{"compound": "Ge–Ge oxidation in GeH(GeH₃)(OH)–GeH₃ (Ge cluster model) by CH3CO3H(aq)", "system": "3 further explicit waters, etchant at 1 mol/L, multistep oxidation", "method": "ωB97M-V/C-PCM//B3LYP-D4", "remark": "this method missed its lab check", "free energy of the pre-reaction complex with respect to the isolated reactants at 25 °C [kJ mol⁻¹]": 24.9, "relative Gibbs free energy of TS1 (Ge-O bond forming and 2 H transfers, 25 °C, separated reactants set to zero) [kJ mol⁻¹]": 92.5, "relative free energy ΔG of the adduct IM1 at 25 °C (separated reactants taken as zero) [kJ mol⁻¹]": 92.3, "Gibbs free energy change from the separated reactants to the second intermediate, an adduct, at 25 °C [kJ mol⁻¹]": 21.4, "product-complex free energy at 25 °C, referenced to the free reactants [kJ mol⁻¹]": -346.3}
{"compound": "Ge–Si bond-breaking reaction of water with GeH₂(SiH₃)-SiH₃ (a cluster mimicking SiGe) promoted by F⁻(aq)", "system": "3 further explicit waters, etchant at 1 mol/L, direct path with no adduct", "method": "PBE0-D3(BJ)/SMD//B3LYP-D4", "remark": "this method missed its lab check", "free energy of the pre-reaction complex with respect to the isolated reactants at 25 °C [kJ mol⁻¹]": 20.9, "Gibbs free energy change from the separated reactants to the bond-cleaved intermediate bearing a new group on the central atom at 25 °C [kJ mol⁻¹]": 165.0, "product-complex free energy at 25 °C, referenced to the free reactants [kJ mol⁻¹]": 50.8}
{"compound": "Si–Si bond rupture in aqueous medium with F⁻ as the etching species (silicon represented by the cluster Si(SiH₃)F₂–SiH₃)", "system": "3 further explicit waters, etchant at 1 mol/L, associative path", "method": "DLPNO-CCSD(T)/CBS//B3LYP-D4 plus ωB97M-V/SMD solvation", "remark": "this method missed its lab check", "free energy of the pre-reaction complex with respect to the isolated reactants at 25 °C [kJ mol⁻¹]": 35.2, "relative free energy ΔG of the adduct IM1 at 25 °C (separated reactants taken as zero) [kJ mol⁻¹]": -2.3, "free energy of intermediate 2, with the bond cleaved and a new group on the centre, relative to the isolated reactants at 25 °C [kJ mol⁻¹]": 52.1, "Gibbs free energy change from the separate reactants to transition state 3 (forming the Si–O bond and transferring H) at 25 °C [kJ mol⁻¹]": 56.4, "product-complex free energy at 25 °C, referenced to the free reactants [kJ mol⁻¹]": -119.4}
{"compound": "the aqueous cleavage of the Si-H bond of SiH(SiH3)2-H (a cluster model of silicon) by OH⁻", "system": "3 further explicit waters, etchant at 1 mol/L, associative path", "method": "PBE0-D3(BJ)/SMD//B3LYP-D4", "remark": "this method missed its lab check", "free energy of the pre-reaction complex with respect to the isolated reactants at 25 °C [kJ mol⁻¹]": 31.0, "first transition-state free energy referenced to the reactants at infinite separation (silicon–oxygen bond formation, 25 °C) [kJ mol⁻¹]": 49.6, "relative free energy ΔG of the adduct IM1 at 25 °C (separated reactants taken as zero) [kJ mol⁻¹]": 38.6, "Gibbs free energy change ΔG on going from the separated reactants to the second TS (Si–H scission) at 25 °C [kJ mol⁻¹]": 66.0, "free energy of intermediate 2, with the bond cleaved and a new group on the centre, relative to the isolated reactants at 25 °C [kJ mol⁻¹]": 55.4, "product-complex free energy at 25 °C, referenced to the free reactants [kJ mol⁻¹]": -50.2}
{"compound": "reaction Si(OH)₃-OSiH₃ + HF + CH3COOH (aq, Si-O cleavage, SiO₂ cluster model)", "system": "3 further explicit waters, etchant at 1 mol/L, its parts already together, associative path", "method": "ωB97M-V/C-PCM//B3LYP-D4", "remark": "this method missed its lab check", "free energy of the pre-reaction complex with respect to the isolated reactants at 25 °C [kJ mol⁻¹]": 29.6, "first transition-state free energy referenced to the reactants at infinite separation (silicon–fluorine bond formation, 25 °C) [kJ mol⁻¹]": 54.7, "relative free energy ΔG of the adduct IM1 at 25 °C (separated reactants taken as zero) [kJ mol⁻¹]": 43.5, "free energy of the third transition state (2 hydrogen transfers) relative to the isolated reactants at 25 °C [kJ mol⁻¹]": 47.8, "ΔG(INT3, adduct) vs. separated reactants at 25 °C [kJ mol⁻¹]": 44.6, "product-complex free energy at 25 °C, referenced to the free reactants [kJ mol⁻¹]": 11.4}
{"compound": "F⁻-induced Si–N bond scission in SiF₃-NH₂ (a cluster representing silicon nitride) in water", "system": "3 further explicit waters, etchant at 1 mol/L, associative path", "method": "ωB97M-V/SMD//B3LYP-D4", "remark": "this method missed its lab check", "free energy of the pre-reaction complex with respect to the isolated reactants at 25 °C [kJ mol⁻¹]": 39.2, "relative free energy ΔG of the adduct IM1 at 25 °C (separated reactants taken as zero) [kJ mol⁻¹]": -27.1, "G(TS2) − ΣG(isolated reactants) for the Si–O bond-forming step at 25 °C [kJ mol⁻¹]": 10.9, "Gibbs free energy change from the separated reactants to the second intermediate, an adduct, at 25 °C [kJ mol⁻¹]": 9.8, "ΔG(INT3, adduct) vs. separated reactants at 25 °C [kJ mol⁻¹]": -74.1, "Gibbs free energy of the fourth transition state (Si-N bond cleavage) relative to the separated reactants at 25 °C [kJ mol⁻¹]": -37.1}
{"compound": "aqueous-phase Si–Br bond breaking by F⁻ attack on a Si(SiH₃)₃–Br cluster representing silicon after halogen etching", "system": "3 further explicit waters, etchant at 1 mol/L, associative path", "method": "r2SCAN-D4/SMD//B3LYP-D4", "remark": "this method missed its lab check", "free energy of the pre-reaction complex with respect to the isolated reactants at 25 °C [kJ mol⁻¹]": 51.0, "relative Gibbs energy of the intermediate adduct (25 °C, separated reactants taken as zero) [kJ mol⁻¹]": -28.7, "product-complex free energy at 25 °C, referenced to the free reactants [kJ mol⁻¹]": -34.3}
{"compound": "aqueous cleavage of the Si-Si bond of Si(OSiH3)(SiH3)(OH)-SiH3 (a cluster model of silicon with oxygen) by OH⁻", "system": "3 further explicit waters, etchant at 1 mol/L, associative path", "method": "r2SCAN-D4/SMD//B3LYP-D4", "remark": "this method missed its lab check", "free energy of the pre-reaction complex with respect to the isolated reactants at 25 °C [kJ mol⁻¹]": -23.3, "Gibbs energy of activation for TS1 measured from the separated reactants (Si-O formation and H transfer, 25 °C) [kJ mol⁻¹]": 22.8, "relative free energy ΔG of the adduct IM1 at 25 °C (separated reactants taken as zero) [kJ mol⁻¹]": 4.4, "ΔG(TS2, Si–Si cleavage) vs. separated reactants at 25 °C [kJ mol⁻¹]": 6.9, "free energy of intermediate 2, with the bond cleaved and a new group on the centre, relative to the isolated reactants at 25 °C [kJ mol⁻¹]": -22.9, "G_rel of the 3rd TS (H transfer, T = 25 °C, zero at separated reactants) [kJ mol⁻¹]": -27.0}
{"compound": "V–O bond cleavage in VO(OH)₂-OVO(OH)₂ (a cluster model of V₂O₅) by HF in aqueous solution", "system": "3 further explicit waters, etchant at 1 mol/L, a path on which the metal first binds the new group", "method": "LC-ωPBE-D3(BJ)/SMD//B3LYP-D4", "remark": "this method missed its lab check; includes the metal's uptake of water; the metal may hold too few waters; forms with a further bridge, which can be much lower, were left out", "free energy of the pre-reaction complex with respect to the isolated reactants at 25 °C [kJ mol⁻¹]": 31.9, "first transition-state free energy referenced to the reactants at infinite separation (vanadium–fluorine bond formation, 25 °C) [kJ mol⁻¹]": 40.0, "ΔG of the intermediate vs. separated reactants (bond intact, new ligand other than H2O on the metal, 25 °C) [kJ mol⁻¹]": -0.9, "Gibbs free energy change ΔG on going from the separated reactants to the second TS (V–O scission) at 25 °C [kJ mol⁻¹]": 53.6, "product-complex free energy at 25 °C, referenced to the free reactants [kJ mol⁻¹]": 30.9}
{"compound": "the aqueous cleavage of the Ge-N bond of Ge(OH)3-NH2 (a cluster model of the oxidised surface of a nitride of Ge) by HCl", "system": "3 further explicit waters, etchant at 1 mol/L, its parts already together, associative path", "method": "ωB97M-V/C-PCM//B3LYP-D4", "remark": "this method missed its lab check", "free energy of the pre-reaction complex with respect to the isolated reactants at 25 °C [kJ mol⁻¹]": -30.8, "first transition-state free energy referenced to the reactants at infinite separation (germanium–chlorine bond formation, 25 °C) [kJ mol⁻¹]": -27.5, "relative Gibbs energy of the intermediate adduct (25 °C, separated reactants taken as zero) [kJ mol⁻¹]": -47.3, "Gibbs free energy change ΔG on going from the separated reactants to the second TS (Ge–N scission) at 25 °C [kJ mol⁻¹]": -12.4, "product-complex free energy at 25 °C, referenced to the free reactants [kJ mol⁻¹]": -58.7}
{"compound": "ethylenediamine-assisted hydrolysis of the Si–Si bond in the silicon cluster model SiH(SiH₃)₂-SiH₃ in aqueous solution", "system": "3 further explicit waters, etchant at 1 mol/L, associative path", "method": "r2SCAN-D4/SMD//B3LYP-D4", "remark": "this method missed its lab check", "free energy of the pre-reaction complex with respect to the isolated reactants at 25 °C [kJ mol⁻¹]": 25.9, "first transition-state free energy referenced to the reactants at infinite separation (silicon–oxygen bond formation, 25 °C) [kJ mol⁻¹]": 69.8, "relative free energy ΔG of the adduct IM1 at 25 °C (separated reactants taken as zero) [kJ mol⁻¹]": 59.8, "Gibbs free energy of TS2 (Si–Si cleavage and H transfer) relative to the separated reactants at 25 °C [kJ mol⁻¹]": 70.8, "free energy of intermediate 2, with the bond cleaved and a new group on the centre, relative to the isolated reactants at 25 °C [kJ mol⁻¹]": 61.8, "G_rel of the 3rd TS (H transfer, T = 25 °C, zero at separated reactants) [kJ mol⁻¹]": 64.0}
{"compound": "Ge–O bond cleavage in Ge(OH)₃-OGeH₃ (a cluster model of GeO₂) by H₃PO₄ in aqueous solution", "system": "3 further explicit waters, etchant at 1 mol/L, associative path", "method": "ωB97M-V/C-PCM//B3LYP-D4", "remark": "this method missed its lab check", "free energy of the pre-reaction complex with respect to the isolated reactants at 25 °C [kJ mol⁻¹]": 19.7, "first transition-state free energy referenced to the reactants at infinite separation (germanium–oxygen bond formation, 25 °C) [kJ mol⁻¹]": 24.6, "relative free energy ΔG of the adduct IM1 at 25 °C (separated reactants taken as zero) [kJ mol⁻¹]": 12.5, "ΔG(separated reactants → TS2) at 25 °C (H transfer) [kJ mol⁻¹]": 20.8, "Gibbs free energy change from the separated reactants to the second intermediate, an adduct, at 25 °C [kJ mol⁻¹]": 23.6, "free energy at 25 °C of the third activated complex (cleavage of the Ge-O bond) with the separated reactants taken as zero [kJ mol⁻¹]": 29.5}
{"compound": "aqueous cleavage of the Si-N bond of SiF3-NHSiH3 (a cluster model of silicon nitride) by water (helped by acetic acid)", "system": "3 further explicit waters, etchant at 1 mol/L, associative path", "method": "LC-ωPBE-D3(BJ)/SMD//B3LYP-D4", "remark": "this method missed its lab check", "free energy of the pre-reaction complex with respect to the isolated reactants at 25 °C [kJ mol⁻¹]": 21.8, "relative free energy ΔG of the adduct IM1 at 25 °C (separated reactants taken as zero) [kJ mol⁻¹]": 2.6, "Gibbs free energy change from the separated reactants to the second intermediate, an adduct, at 25 °C [kJ mol⁻¹]": 5.9, "free energy of the third transition state (2 hydrogen transfers) relative to the isolated reactants at 25 °C [kJ mol⁻¹]": 16.0, "ΔG(INT3, adduct) vs. separated reactants at 25 °C [kJ mol⁻¹]": -17.8, "product-complex free energy at 25 °C, referenced to the free reactants [kJ mol⁻¹]": -48.2}
{"compound": "H₃O⁺-mediated In–O bond hydrolysis in In(OH)₂(H₂O)–OIn(OH)₂(H₂O) (In₂O₃ cluster model) in aqueous solution", "system": "3 further explicit waters, etchant at 1 mol/L, hydrolysis", "method": "ωB97M-V/SMD//B3LYP-D4", "remark": "this method missed its lab check; includes the metal's uptake of water; the metal may hold too few waters; forms with a further bridge, which can be much lower, were left out", "free energy of the pre-reaction complex with respect to the isolated reactants at 25 °C [kJ mol⁻¹]": -80.3, "ΔG‡ (In–O cleavage, 25 °C, vs. separated reactants) [kJ mol⁻¹]": -28.4, "product-complex free energy at 25 °C, referenced to the free reactants [kJ mol⁻¹]": -46.8}
{"compound": "Si–Si bond rupture in aqueous medium with F⁻ as the etching species (silicon represented by the cluster Si(OH)₂F–SiH₃)", "system": "3 further explicit waters, etchant at 1 mol/L, associative path", "method": "LC-ωPBE-D3(BJ)/SMD//B3LYP-D4", "remark": "this method missed its lab check", "free energy of the pre-reaction complex with respect to the isolated reactants at 25 °C [kJ mol⁻¹]": 18.3, "first transition-state free energy referenced to the reactants at infinite separation (silicon–fluorine bond formation, 25 °C) [kJ mol⁻¹]": 29.0, "relative free energy ΔG of the adduct IM1 at 25 °C (separated reactants taken as zero) [kJ mol⁻¹]": 8.6, "ΔG(TS2, Si–Si cleavage) vs. separated reactants at 25 °C [kJ mol⁻¹]": 76.4, "free energy of intermediate 2, with the bond cleaved and a new group on the centre, relative to the isolated reactants at 25 °C [kJ mol⁻¹]": 49.1, "product-complex free energy at 25 °C, referenced to the free reactants [kJ mol⁻¹]": -95.6}
{"compound": "Si–O bond cleavage in Si(OH)₃-OSiH₃ (a cluster model of SiO₂) by HF₂⁻ in aqueous solution", "system": "2 further explicit waters, etchant at 1 mol/L, associative path", "method": "ωB97M-V/C-PCM//B3LYP-D4", "remark": "this method missed its lab check", "free energy of the pre-reaction complex with respect to the isolated reactants at 25 °C [kJ mol⁻¹]": -0.9, "first transition-state free energy referenced to the reactants at infinite separation (silicon–fluorine bond formation, 25 °C) [kJ mol⁻¹]": 39.8, "relative free energy ΔG of the adduct IM1 at 25 °C (separated reactants taken as zero) [kJ mol⁻¹]": 22.4, "ΔG(separated reactants → TS2) at 25 °C (H transfer) [kJ mol⁻¹]": 33.7, "Gibbs free energy change from the separated reactants to the second intermediate, an adduct, at 25 °C [kJ mol⁻¹]": 34.9, "free energy at 25 °C of the third activated complex (cleavage of the Si-O bond) with the separated reactants taken as zero [kJ mol⁻¹]": 38.8}
{"compound": "the aqueous cleavage of the Mo-O bond of MoO2(OH)-OMoO2OH (a cluster model of MoO3) by NH2OH (by its O)", "system": "3 further explicit waters, etchant at 1 mol/L, a path on which the metal first binds the new group", "method": "ωB97M-V/C-PCM//B3LYP-D4", "remark": "this method missed its lab check; includes the metal's uptake of water; the metal may hold too few waters; forms with a further bridge, which can be much lower, were left out", "free energy of the pre-reaction complex with respect to the isolated reactants at 25 °C [kJ mol⁻¹]": -32.3, "Gibbs energy of activation for TS1 measured from the separated reactants (Mo-O formation and H transfer, 25 °C) [kJ mol⁻¹]": -7.5, "ΔG of the intermediate vs. separated reactants (bond intact, new ligand other than H2O on the metal, 25 °C) [kJ mol⁻¹]": -22.1, "product-complex free energy at 25 °C, referenced to the free reactants [kJ mol⁻¹]": 21.7}
{"compound": "reaction of the SiO₂ model cluster Si(OSiH₃)₂F-OSiH₃ with OH⁻ and N(CH₃)₄⁺ in water that breaks the Si–O bond", "system": "3 further explicit waters, etchant at 1 mol/L, its parts already together, associative path", "method": "ωB97M-V/C-PCM//B3LYP-D4", "remark": "this method missed its lab check", "free energy of the pre-reaction complex with respect to the isolated reactants at 25 °C [kJ mol⁻¹]": 34.5, "first transition-state free energy referenced to the reactants at infinite separation (silicon–oxygen bond formation, 25 °C) [kJ mol⁻¹]": 49.0, "relative Gibbs energy of the intermediate adduct (25 °C, separated reactants taken as zero) [kJ mol⁻¹]": -42.2, "Gibbs free energy change ΔG on going from the separated reactants to the second TS (Si–O scission) at 25 °C [kJ mol⁻¹]": 8.3, "product-complex free energy at 25 °C, referenced to the free reactants [kJ mol⁻¹]": -26.9}
{"compound": "Y-O bond scission by aqueous HF₂⁻ in Y(OH)₂(H₂O)-OSi(OH)₃ (a model cluster for Y silicate)", "system": "3 further explicit waters, etchant at 1 mol/L, a path on which the metal first binds the new group", "method": "LC-ωPBE-D3(BJ)/SMD//B3LYP-D4", "remark": "this method missed its lab check; includes the metal's uptake of water; the metal may hold too few waters; forms with a further bridge, which can be much lower, were left out", "free energy of the pre-reaction complex with respect to the isolated reactants at 25 °C [kJ mol⁻¹]": -62.6, "first transition-state free energy referenced to the reactants at infinite separation (yttrium–fluorine bond formation, 25 °C) [kJ mol⁻¹]": -54.8, "ΔG of the first intermediate (bond unbroken, new non-aqua ligand on the metal) vs. separated reactants at 25 °C [kJ mol⁻¹]": -87.2, "G(TS2) − ΣG(isolated reactants) for the Y–F bond-forming step at 25 °C [kJ mol⁻¹]": -64.8, "Gibbs free energy of the second intermediate (bond intact, new non-water ligand on the metal) relative to the separated reactants at 25 °C [kJ mol⁻¹]": -103.1, "free energy of the third transition state (2 hydrogen transfers) relative to the isolated reactants at 25 °C [kJ mol⁻¹]": -86.9}
{"compound": "aqueous Si-Si cleavage reaction between H₃PO₄ and the Si(SiH₃)₂(OH)-SiH₃ cluster model of silicon", "system": "3 further explicit waters, etchant at 1 mol/L, direct path with no adduct", "method": "PBE0-D3(BJ)/SMD//B3LYP-D4", "remark": "this method missed its lab check", "free energy of the pre-reaction complex with respect to the isolated reactants at 25 °C [kJ mol⁻¹]": 12.4, "Gibbs energy of the transition state relative to the separated reactants (Si-O forms, Si-Si breaks and H transfer, 25 °C) [kJ/mol]": 120.7, "product-complex free energy at 25 °C, referenced to the free reactants [kJ mol⁻¹]": -56.6}
{"compound": "H₃PO₄ attack on a SiF₃-OGe(OH)₃ cluster representing oxidized SiGe with Si–O bond rupture in aqueous medium", "system": "3 further explicit waters, etchant at 1 mol/L, associative path", "method": "r2SCAN-D4/SMD//B3LYP-D4", "remark": "this method missed its lab check", "free energy of the pre-reaction complex with respect to the isolated reactants at 25 °C [kJ mol⁻¹]": 9.7, "relative free energy ΔG of the adduct IM1 at 25 °C (separated reactants taken as zero) [kJ mol⁻¹]": 2.1, "G(TS2) − ΣG(isolated reactants) for the Si–O bond-forming step at 25 °C [kJ mol⁻¹]": 16.0, "Gibbs free energy change from the separated reactants to the second intermediate, an adduct, at 25 °C [kJ mol⁻¹]": 7.9, "G_rel of the 3rd TS (H transfer, T = 25 °C, zero at separated reactants) [kJ mol⁻¹]": 16.0, "ΔG(INT3, adduct) vs. separated reactants at 25 °C [kJ mol⁻¹]": 16.0}
{"compound": "the aqueous cleavage of the Ge-Si bond of Ge(OH)3-SiH3 (a cluster model of SiGe) by F⁻", "system": "3 further explicit waters, etchant at 1 mol/L, associative path", "method": "LC-ωPBE-D3(BJ)/SMD//B3LYP-D4", "remark": "this method missed its lab check", "free energy of the pre-reaction complex with respect to the isolated reactants at 25 °C [kJ mol⁻¹]": 27.1, "first transition-state free energy referenced to the reactants at infinite separation (germanium–fluorine bond formation, 25 °C) [kJ mol⁻¹]": 44.3, "relative free energy ΔG of the adduct IM1 at 25 °C (separated reactants taken as zero) [kJ mol⁻¹]": 40.2, "Gibbs free energy change ΔG on going from the separated reactants to the second TS (Ge–Si scission) at 25 °C [kJ mol⁻¹]": 160.1, "free energy of intermediate 2, with the bond cleaved and a new group on the centre, relative to the isolated reactants at 25 °C [kJ mol⁻¹]": 148.6, "G_rel of the 3rd TS (H transfer, T = 25 °C, zero at separated reactants) [kJ mol⁻¹]": 150.4}
{"compound": "Si–O bond scission in aqueous Si(OSiH₃)₂(OH)-OSiH₃, a molecular model of SiO₂, by H2O with the aid of H₂SO₄", "system": "3 further explicit waters, etchant at 1 mol/L, its parts already together, associative path", "method": "PBE0-D3(BJ)/SMD//B3LYP-D4", "remark": "this method missed its lab check", "free energy of the pre-reaction complex with respect to the isolated reactants at 25 °C [kJ mol⁻¹]": 28.5, "first transition-state free energy referenced to the reactants at infinite separation (silicon–oxygen bond formation, 25 °C) [kJ mol⁻¹]": 77.6, "relative free energy ΔG of the adduct IM1 at 25 °C (separated reactants taken as zero) [kJ mol⁻¹]": 73.2, "Gibbs free energy change from the separated reactants to the second intermediate, an adduct, at 25 °C [kJ mol⁻¹]": 68.4, "ΔG‡ for Si-O cleavage with H transfer via TS3 measured from the separated reactants at 25 °C [kJ mol⁻¹]": 73.1, "product-complex free energy at 25 °C, referenced to the free reactants [kJ mol⁻¹]": 38.0}
{"compound": "oxidative attack of aqueous HO₂⁻ on the Ge–H bond of Ge(OH)₃-H", "system": "3 further explicit waters, etchant at 1 mol/L, multistep oxidation", "method": "ωB97M-V/SMD//B3LYP-D4", "remark": "this method missed its lab check", "free energy of the pre-reaction complex with respect to the isolated reactants at 25 °C [kJ mol⁻¹]": -1.0, "first transition-state free energy referenced to the reactants at infinite separation (germanium–oxygen bond formation, 25 °C) [kJ mol⁻¹]": 19.9, "relative Gibbs energy of the intermediate adduct (25 °C, separated reactants taken as zero) [kJ mol⁻¹]": -1.3, "product-complex free energy at 25 °C, referenced to the free reactants [kJ mol⁻¹]": -373.5}